Computed values

Formula & Symmetry & Theory & Remark & Ratio of bulk modulus to shear modulus & Compressional wave velocity [km/s] & Shear sound velocity [km/s] & Average speed of sound [km/s] & Debye temperature [K] & Glass limit of κ_lat [W/(m K)] \\
\hline
KVP₂O₇ & P2₁/c & r²SCAN+U & - & 1.37 & 6.09 & 3.70 & 4.09 & 515 & 1.3 \\
Er₂Fe₂Si₂C & C2/m & r2SCAN & metallic, and in good metals electrons carry most of the heat & 1.38 & 5.25 & 3.19 & 3.52 & 423 & 1.1 \\
BaGa₂Si₂ & Cmcm & r2SCAN & metallic, and in good metals electrons carry most of the heat & 1.52 & 4.79 & 2.83 & 3.14 & 329 & 0.72 \\
Fe₄S₅ & P4/n & r²SCAN+rVV10 & - & 1.59 & 3.64 & 2.13 & 2.36 & 259 & 0.59 \\
cubic PbHfO₃ & Pm-3m & r2SCAN & - & 1.90 & 5.46 & 3.03 & 3.38 & 416 & 1.1 \\
AgMg2InTe4 & I-42m & r²SCAN+rVV10 & - & 3.15 & 3.47 & 1.64 & 1.84 & 170 & 0.36 \\
Hf₃Ti₇Ga₃Sb₃ & P-62m & r2SCAN & metallic, and in good metals electrons carry most of the heat & 1.92 & 5.10 & 2.83 & 3.15 & 356 & 0.86 \\
K2(H6TeO6)(SeO4) & C2/c & r2SCAN & - & 2.34 & 3.70 & 1.93 & 2.16 & 279 & 0.79 \\
Lu2O2(O2) & C2/m & r2SCAN & - & 2.23 & 5.42 & 2.87 & 3.21 & 416 & 1.2 \\
Ba₄Rh₃ZrO₁₂ & R-3m & r2SCAN & metallic, and in good metals electrons carry most of the heat & 2.61 & 5.37 & 2.70 & 3.03 & 375 & 1.0 \\
Ba(BF4)2 & C2/m & r2SCAN & - & 2.81 & 4.11 & 2.02 & 2.27 & 290 & 0.84 \\
Ca₂V(PO₄)(P₂O₇) & P2₁/c & r²SCAN+U & - & 1.83 & 6.72 & 3.78 & 4.21 & 551 & 1.5 \\
La2Ir4CuP3 & P-4m2 & r2SCAN & metallic, and in good metals electrons carry most of the heat & 2.39 & 4.98 & 2.58 & 2.89 & 335 & 0.85 \\
TbBi₂O₄Br & P4/mmm & r2SCAN & - & 1.79 & 3.90 & 2.21 & 2.45 & 281 & 0.69 \\
Y₃Mg₃ZnAl₂ & P-62m & r2SCAN & metallic, and in good metals electrons carry most of the heat & 1.85 & 5.30 & 2.97 & 3.30 & 345 & 0.77 \\
Sc5RhIr4 & P4/mmm & r2SCAN & metallic, and in good metals electrons carry most of the heat & 2.31 & 5.00 & 2.62 & 2.93 & 342 & 0.88 \\
BaPd₈P₄ & I4/m & r2SCAN & metallic, and in good metals electrons carry most of the heat & 4.08 & 4.65 & 2.00 & 2.26 & 260 & 0.72 \\
RbAlO₂ & Fd-3m & r2SCAN & - & 2.15 & 6.63 & 3.55 & 3.97 & 467 & 1.2 \\
ScNi₉Sb₂ & P4/mmm & r2SCAN & metallic, and in good metals electrons carry most of the heat & 2.16 & 5.67 & 3.03 & 3.39 & 435 & 1.2 \\
CsCl-type YbAg & - & r2SCAN & metallic, and in good metals electrons carry most of the heat & 2.35 & 2.91 & 1.52 & 1.70 & 176 & 0.40 \\
Y₂CO & C2/c & r2SCAN & - & 1.33 & 7.06 & 4.33 & 4.78 & 573 & 1.4 \\
Au3Sn4As & Cmmm & r2SCAN & metallic, and in good metals electrons carry most of the heat & 3.28 & 3.23 & 1.51 & 1.70 & 177 & 0.43 \\
La₅AgSn₃ & P6₃/mcm & r2SCAN & metallic, and in good metals electrons carry most of the heat & 1.90 & 3.66 & 2.03 & 2.27 & 213 & 0.43 \\
Al₄SnS₇ & Pc & r2SCAN & - & 1.71 & 4.80 & 2.75 & 3.06 & 318 & 0.70 \\